Computed values

Calculations on CeCo4Ga in P-6m2 with r2SCAN with spin-orbit coupling in second variation yield an orbital moment of the most magnetic atom in r2SCAN of 0.093 μB.